First-principles data

NaLi3Si6 (space group Pnma) by HSE06+SOC => undoped carriers of each sign (300 K) 3.6e+15 per cm³, undoped carriers of each sign (600 K) 9.3e+17 per cm³, undoped carriers of each sign (900 K) 7.5e+18 per cm³
4H-GaSe by HSE06+SOC => undoped carriers of each sign (900 K) 7.2e+14 per cm³
Zn3Al2Te6 (space group R3) by r2SCAN+SOC => undoped carriers of each sign (900 K) 1.5e+15 per cm³
In6S7 (space group P21/m) by HSE06+SOC => undoped carriers of each sign (600 K) 1.1e+16 per cm³, undoped carriers of each sign (900 K) 3.4e+17 per cm³
CuGa3As2Se2 (space group P-4m2) by HSE06+SOC => undoped carriers of each sign (600 K) 1.4e+15 per cm³, undoped carriers of each sign (900 K) 6.2e+16 per cm³
Sr3Si2P4 (space group C2/c) by HSE06+SOC => undoped carriers of each sign (900 K) 8.5e+15 per cm³
Yb4Mg4Fe3H22 (space group P-43m) by r2SCAN+SOC (remark: The undoped crystal's own electrons and holes change the coefficient by 10 μV/K or more up to 10²¹ per cm³ at 300 K, up to 10²¹ at 600 K and up to 10²¹ at 900 K, and the second set's often at heavier doping and lower temperature too. Those values, of which some even have their sign reversed, hang on the gap, and on giving electrons and holes the same relaxation time. r2SCAN can close a real gap. HSE06 gives these bands a gap of 1.35 eV; The holes are so heavy that they may hop rather than move in bands, which the calculation assumes) => undoped carriers of each sign (300 K) 8.1e+20 per cm³, undoped carriers of each sign (600 K) 1.9e+21 per cm³, undoped carriers of each sign (900 K) 3.2e+21 per cm³
LaZnSn (space group P63/mmc) by r2SCAN+SOC (remark: The undoped crystal's own electrons and holes change the coefficient by 10 μV/K or more up to 10²⁰ per cm³ at 300 K, up to 10²¹ at 600 K and up to 10²¹ at 900 K, and the second set's often at heavier doping and lower temperature too. Those values, of which some even have their sign reversed, hang on the overlap, and on giving electrons and holes the same relaxation time. r2SCAN can close a real gap. HSE06 gives these bands no gap) => undoped carriers of each sign (300 K) 4e+20 per cm³, undoped carriers of each sign (600 K) 4.3e+20 per cm³, undoped carriers of each sign (900 K) 4.9e+20 per cm³